First-principles data

optB88-vdW//rev-vdW-DF2 gives CH2C(C)CC* on Al/Ru-terminated RuAl(110) (remark: the same calculation in rev-vdW-DF2 missed its lab check) a formation energy (against CH4(g) and H2(g)) of 6.41 eV.